PW91 run on ScInAlN3 (space group #156) finished: hole mass (harmonic mean over directions) = 0.688 m_e
r2SCAN run on ceria (CeO2) (space group #225), +2.25% (001) biaxial strain, out-of-plane dimension fixed finished: hole mass (harmonic mean over directions) = 1.481 m_e, energy relative to the unstrained cell = 17.27 meV/atom, mean in-plane stress, positive in tension = 9.557 GPa
PBEsol run on InAl2P2Sb (space group I-4m2) finished: hole mass (harmonic mean over directions) = 0.207 m_e, shear modulus (Hill average) = 34.78 GPa, Young's modulus (Hill average) = 89.01 GPa, elastic constant C11 = 121.6 GPa, elastic constant C12 = 28.97 GPa
r2SCAN run on InB3N4 (space group #215), (001) in-plane biaxial strain of +1.5% finished: hole mass (harmonic mean over directions) = 0.913 m_e, energy relative to the unstrained cell = 5.256 meV/atom, mean in-plane stress, positive in tension = 7.204 GPa